formula & space group & system & functional & remark & result & experiment \\
\hline
Zr2Ir & I4/mcm & (101) surface, 6.4 Å film & optB88-vdW & - & density of states within about 0.2 eV of the Fermi energy 1.264 states/eV per atom & - \\
4Hb-tantalum(IV) selenide & #194 & two-dimensional (2D) nanosheet, layer count 1 & PBE+D3(BJ) & - & density of states within about 0.2 eV of the Fermi energy 0.608 states/eV per atom & - \\
(111) AuCo₃ surface & #221 & 8.4 Å thick film & DFT (LDA) & doubtful & density of states within about 0.2 eV of the Fermi energy 1.002 states/eV per atom; spin polarisation of the electronic states near the Fermi level -67.36 % & - \\
(100) eta2-CuAl surface & #12 & 4.0 Å thick film & DFT-PBE & - & density of states within about 0.2 eV of the Fermi energy 0.471 states/eV per atom & - \\
(111) Sn₂Au surface & #225 & 11.6 Å thick film & r2SCAN+SOC & - & density of states within about 0.2 eV of the Fermi energy 0.370 states/eV per atom & - \\
GdPd2P2 & I4/mmm & - & DFT-PBE & doubtful & density of states within about 0.2 eV of the Fermi energy 0.356 states/eV per atom; spin polarisation of the electronic states near the Fermi level -17.55 % & - \\
(101̄0) CuCo surface & #194 & 4.3 Å thick film & DFT-PBEsol & - & density of states within about 0.2 eV of the Fermi energy 0.895 states/eV per atom; spin polarisation of the electronic states near the Fermi level -60.94 %; maximum atom-resolved spin moment 1.721 Bohr magnetons & - \\
(112̄0) In₃ScC₃ surface & #187 & 7.6 Å thick film & DFT-r2SCAN & - & density of states within about 0.2 eV of the Fermi energy 0.336 states/eV per atom & - \\
FeNi & #187 & - & DFT-PBEsol & - & density of states within about 0.2 eV of the Fermi energy 0.946 states/eV per atom; average Fermi velocity 3.159 10⁵ m/s; spin polarisation of the electronic states near the Fermi level -41.84 %; maximum atom-resolved spin moment 2.333 Bohr magnetons & Fe0.5Ni0.5 (alloy, Fm-3m): ordered moment = 2.6 μB (for Fe, neutron diffraction and magnetometry) \\
(110) TiHfSi₄ surface & #22 & 4.3 Å thick film & PW91 & - & density of states within about 0.2 eV of the Fermi energy 0.493 states/eV per atom & - \\
TaHfTe₄ & #10 & - & r2SCAN+rVV10 & - & density of states within about 0.2 eV of the Fermi energy 0.458 states/eV per atom & - \\
Ni3Ga & - & (111) film, about 8 Å thick & DFT-r2SCAN & - & density of states within about 0.2 eV of the Fermi energy 0.599 states/eV per atom; spin polarisation of the electronic states near the Fermi level -43.36 %; maximum atom-resolved spin moment 0.467 Bohr magnetons & - \\
(0001) dhcp cobalt metal surface & - & 6.1 Å thick film & DFT-PBE & - & density of states within about 0.2 eV of the Fermi energy 1.199 states/eV per atom; spin polarisation of the electronic states near the Fermi level -74.65 %; maximum atom-resolved spin moment 1.740 Bohr magnetons & - \\
(001) fcc metallic silver surface & - & 12.2 Å thick film & DFT-r2SCAN & - & density of states within about 0.2 eV of the Fermi energy 0.255 states/eV per atom & - \\
TaMo3Se8 & Cm & sheet, 1 layer & rVV10 & - & density of states within about 0.2 eV of the Fermi energy 0.441 states/eV per atom & - \\
(001) copper disulphide surface & #205 & 11.6 Å thick film & DFT-PBE & - & density of states within about 0.2 eV of the Fermi energy 0.481 states/eV per atom & - \\
(112̄0) VHfN₂ surface & #187 & 8.8 Å thick film & DFT-r2SCAN & - & density of states within about 0.2 eV of the Fermi energy 0.473 states/eV per atom & - \\
(100) BiCuOTe surface & #129 & 6.1 Å thick film & DFT-r2SCAN & doubtful & density of states within about 0.2 eV of the Fermi energy 0.149 states/eV per atom & - \\
(110) CsCl-type ruthenium monoaluminide surface & - & 8.4 Å thick film & DFT-PBE & - & density of states within about 0.2 eV of the Fermi energy 0.860 states/eV per atom & - \\
HfTe2 & P-3m1 & sheet, 2 layers & DFT (LDA) & - & density of states within about 0.2 eV of the Fermi energy 0.286 states/eV per atom & - \\
NbSSe & #186 & two-dimensional (2D) nanosheet, layer count 1 & PW91 & - & density of states within about 0.2 eV of the Fermi energy 0.910 states/eV per atom & - \\
WMoGeSi3 & Amm2 & (010) surface, 4.6 Å film & PW91 & - & density of states within about 0.2 eV of the Fermi energy 0.717 states/eV per atom & - \\
(112̄0) GaInTe₂ surface & #166 & 8.5 Å thick film & DFT-PBEsol & - & density of states within about 0.2 eV of the Fermi energy 0.368 states/eV per atom & - \\
GeSe2 & P-3m1 & sheet, 1 layer & rev-vdW-DF2 & - & density of states within about 0.2 eV of the Fermi energy 0.332 states/eV per atom & - \\
(010) TaTiSi₄ surface & #11 & 5.4 Å thick film & DFT (LDA) & - & density of states within about 0.2 eV of the Fermi energy 0.506 states/eV per atom & - \\
rock-salt scandium(III) nitride & #225 & - & DFT (LDA) & - & density of states within about 0.2 eV of the Fermi energy 0.032 states/eV per atom & - \\
(100) Cu₄Co surface & #12 & 11.0 Å thick film & DFT-PBEsol & - & density of states within about 0.2 eV of the Fermi energy 0.820 states/eV per atom; spin polarisation of the electronic states near the Fermi level -56.38 %; maximum atom-resolved spin moment 1.532 Bohr magnetons & - \\
ScCuAsCl & #160 & two-dimensional (2D) nanosheet, number of layers: 2 & optB88-vdW & - & density of states within about 0.2 eV of the Fermi energy 0.958 states/eV per atom & - \\
BiInZnNi & #156 & - & DFT-PBEsol & - & density of states within about 0.2 eV of the Fermi energy 0.393 states/eV per atom; average Fermi velocity 8.166 10⁵ m/s & - \\
tetragonal WSi2 & I4/mmm & - & DFT-r2SCAN & - & density of states within about 0.2 eV of the Fermi energy 0.072 states/eV per atom & - \\
Ni3Sn & P63/mmc & - & DFT-r2SCAN & doubtful & density of states within about 0.2 eV of the Fermi energy 0.552 states/eV per atom & - \\
MoSn2S6 & C2/m & sheet, 2 layers & vdW-DF & - & density of states within about 0.2 eV of the Fermi energy 0.279 states/eV per atom; maximum atom-resolved spin moment 0.001 Bohr magnetons & - \\